DFT results

Crystal, Space group, Theory, Imaginary part of the interband dielectric function at 0.5 eV, Imaginary part of the interband dielectric function at 0.75 eV, Imaginary part of the interband dielectric function at 1 eV, Imaginary part of the interband dielectric function at 1.25 eV, Imaginary part of the interband dielectric function at 1.5 eV, Imaginary part of the interband dielectric function at 2 eV
As1 Pd4 Sn3 Sr2, "P-4m2, tetragonal", r2SCAN meta-GGA, 62, 57, 37, 28, 16, 8.5
Al3 Rh1 Sc2, "R-3m, rhombohedral", r2SCAN meta-GGA, 66, 47, 34, 30, 24, 15